Simulation summary

According to r²SCAN+U, Cr2(SO4)3 (R-3) (at 600 K) has a median MFP of heat-carrying phonons of 5.7 nm, a v_median of heat-carrying phonons of 2.9 km s⁻¹ and a median relaxation time of heat-carrying phonons of 2.0 ps. According to r2SCAN meta-GGA, Ca2SiF8 (C2/m) (temperature: 300 K) has a median MFP of heat-carrying phonons of 7.4 nm. According to r2SCAN meta-GGA, ordered SrZr0.75Ti0.25O3 (P-1) (temperature: 300 K) has a median MFP of heat-carrying phonons of 1.5 nm, a v_median of heat-carrying phonons of 2.5 km s⁻¹ and a median relaxation time of heat-carrying phonons of 0.77 ps. According to r²SCAN+U, CaCoP4O12 (C2/c) (temperature: 300 K) has a median MFP of heat-carrying phonons of 16 nm and a median relaxation time of heat-carrying phonons of 6.0 ps. According to r2SCAN meta-GGA, NASICON-type rubidium zirconium phosphate (temperature: 300 K) has a median MFP of heat-carrying phonons of 2.7 nm and a median relaxation time of heat-carrying phonons of 1.2 ps. At the r2SCAN meta-GGA level, Ca3Al2Si3O12 garnet (temperature: 600 K) shows a median MFP of heat-carrying phonons of 28 nm, a v_median of heat-carrying phonons of 5.2 km s⁻¹ and a median relaxation time of heat-carrying phonons of 5.6 ps. At the r²SCAN+rVV10 level, Pd(SO4)2 (C2/m) (temperature: 600 K) shows a median MFP of heat-carrying phonons of 6.5 nm. At the r2SCAN meta-GGA level, strontium aluminum niobate (Fm-3m) (temperature: 600 K) shows a median MFP of heat-carrying phonons of 1.9 nm, a v_median of heat-carrying phonons of 3.5 km s⁻¹ and a median relaxation time of heat-carrying phonons of 0.52 ps. According to r2SCAN meta-GGA, distrontium divanadate (C2/m) (temperature: 300 K) has a median MFP of heat-carrying phonons of 8.3 nm and a median relaxation time of heat-carrying phonons of 3.1 ps. According to r2SCAN meta-GGA, kieserite-type ZnSeO4·H2O (temperature: 300 K) has a median MFP of heat-carrying phonons of 15 nm and a median relaxation time of heat-carrying phonons of 6.0 ps. At the r²SCAN+U+rVV10 level, K2Co(CO3)2·4H2O (P21/c) (at 300 K) shows a median MFP of heat-carrying phonons of 8.6 nm and a median relaxation time of heat-carrying phonons of 4.2 ps. According to r²SCAN+U, LaMn3Cr4O12 (Im-3) (temperature: 600 K) has a median MFP of heat-carrying phonons of 51 nm, a v_median of heat-carrying phonons of 4.1 km s⁻¹ and a median relaxation time of heat-carrying phonons of 13 ps. According to r²SCAN+U, MgCoP4O12 (C2/c) (at 600 K) has a median MFP of heat-carrying phonons of 5.6 nm, a v_median of heat-carrying phonons of 3.1 km s⁻¹ and a median relaxation time of heat-carrying phonons of 1.9 ps. At the r2SCAN meta-GGA level, Nd2Cu(SO4)2(TeO3)2 (P-1) (at 600 K) shows a median MFP of heat-carrying phonons of 9.0 nm and a median relaxation time of heat-carrying phonons of 3.6 ps. According to r2SCAN meta-GGA, dilithium cyanamide (I4/mmm) (temperature: 300 K) has a median MFP of heat-carrying phonons of 38 nm, a v_median of heat-carrying phonons of 4.1 km s⁻¹ and a median relaxation time of heat-carrying phonons of 8.1 ps. At the r2SCAN meta-GGA level, yttrium gallium garnet (YGG) (temperature: 300 K) shows a median MFP of heat-carrying phonons of 110 nm, a v_median of heat-carrying phonons of 3.7 km s⁻¹ and a median relaxation time of heat-carrying phonons of 32 ps. At the r²SCAN+rVV10 level, C2H3K2O5P (P2_1/c) (temperature: 300 K) shows a median MFP of heat-carrying phonons of 8.0 nm and a median relaxation time of heat-carrying phonons of 3.3 ps. At the r²SCAN+U level, KV(SO4)2 (C2/m) (at 300 K) shows a median MFP of heat-carrying phonons of 3.2 nm and a median relaxation time of heat-carrying phonons of 1.3 ps. According to r2SCAN meta-GGA, LiLa(CN2)2 (P21/m) (at 300 K) has a median MFP of heat-carrying phonons of 26 nm, a v_median of heat-carrying phonons of 2.6 km s⁻¹ and a median relaxation time of heat-carrying phonons of 9.3 ps. According to r²SCAN+U, RbVF4·2H2O (C2/c) (temperature: 300 K) has a median MFP of heat-carrying phonons of 1.8 nm and a median relaxation time of heat-carrying phonons of 1.6 ps. According to r2SCAN meta-GGA, Na2CN2 (C2/m) (at 300 K) has a median MFP of heat-carrying phonons of 8.0 nm and a median relaxation time of heat-carrying phonons of 2.6 ps. At the r2SCAN meta-GGA level, cadmium hexacyanoruthenate(II) (P-31m) (temperature: 300 K) shows a median MFP of heat-carrying phonons of 30 nm, a v_median of heat-carrying phonons of 2.1 km s⁻¹ and a median relaxation time of heat-carrying phonons of 13 ps. At the r2SCAN meta-GGA level, KNa2YSi6O15 (Imma) (temperature: 600 K) shows a median MFP of heat-carrying phonons of 3.5 nm and a median relaxation time of heat-carrying phonons of 1.3 ps. According to r2SCAN meta-GGA, AgRu(SO4)2 (C2/m) (temperature: 300 K) has a median MFP of heat-carrying phonons of 2.2 nm and a median relaxation time of heat-carrying phonons of 0.96 ps. According to r²SCAN+U, HoCu3Fe4O12 (Im-3) (temperature: 300 K) has a median MFP of heat-carrying phonons of 2.4 nm, a v_median of heat-carrying phonons of 2.6 km s⁻¹ and a median relaxation time of heat-carrying phonons of 0.95 ps. According to r2SCAN meta-GGA, CsAlO2 (Fd-3m) (at 300 K) has a median MFP of heat-carrying phonons of 3.5 nm. According to r2SCAN meta-GGA, ZnGe(PO4)2 (C2/m) (temperature: 300 K) has a median MFP of heat-carrying phonons of 4.6 nm and a median relaxation time of heat-carrying phonons of 1.5 ps. According to r2SCAN meta-GGA, KZn4(BO3)3 (P2/c) (temperature: 300 K) has a median MFP of heat-carrying phonons of 5.9 nm and a median relaxation time of heat-carrying phonons of 2.9 ps. At the r²SCAN+U level, BaNi(SO4)2 (C2/m) (temperature: 300 K) shows a median MFP of heat-carrying phonons of 4.4 nm and a median relaxation time of heat-carrying phonons of 2.0 ps. At the r²SCAN+U level, LaMn3Ga4O12 (Im-3) (temperature: 300 K) shows a median MFP of heat-carrying phonons of 110 nm, a v_median of heat-carrying phonons of 3.8 km s⁻¹ and a median relaxation time of heat-carrying phonons of 25 ps. According to r2SCAN meta-GGA, SrGa2B2O7 (Cmcm) (temperature: 300 K) has a median MFP of heat-carrying phonons of 7.6 nm, a v_median of heat-carrying phonons of 2.4 km s⁻¹ and a median relaxation time of heat-carrying phonons of 3.3 ps. At the r2SCAN meta-GGA level, Na2PdC2 (P-3m1) (temperature: 300 K) shows a median MFP of heat-carrying phonons of 18 nm and a median relaxation time of heat-carrying phonons of 3.7 ps.